(NH<sub>4</sub>)<sub>3</sub>Si<sub>4</sub>H<sub>8</sub>Cl<sub>3</sub> [P2], gap: HSE06, wavelength: 589, thickness: 500 by r2SCAN+rVV10 with independent particles and HSE06's gap, at 589 nm => refractive index n at 589 nm (below the direct band gap) 1.89, optical birefringence at λ = 589 nm (provided ħω is below the direct bandgap) 0.298
Na2ZnSiSe4 [Pc] by r2SCAN+rVV10 => calculated energy gap 2.7 eV
LiSc<sub>2</sub>O<sub>3</sub> [Immm] by r2SCAN => ΔH<sub>f</sub> -3.2 eV per atom
ThS [P6<sub>3</sub>/mmc] by phonons alone in r2SCAN, at 300 K => r2SCAN electron mean free path at 300 K 5.7 nm
Sb2Se3 [R3m] by rev-vdW-DF2 => ρ 5.78 g/cm³, energy above the convex hull of competing phases 21 meV atom⁻¹ [measured: Sb2Se3 (orthorhombic, Pnma): density 5.8 g/cm³]
LiCu<sub>2</sub>P [P-3m1] by r2SCAN => ΔH<sub>f</sub> -0.3 eV per atom
KHoTi<sub>2</sub>O<sub>6</sub> [C2/m] by r2SCAN (remark: without LO-TO splitting) => highest Γ-point phonon frequency 825 cm-1
Y<sub>2</sub>NiTe<sub>6</sub> [Amm2] by r2SCAN+rVV10 => solar absorption efficiency of a flat surface 41 %, quasi-static Q<sub>LSPR</sub> (−ε<sub>1</sub>/ε<sub>2</sub>) at 633 nm 0.02, reflectivity R(λ = 633 nm) 51 %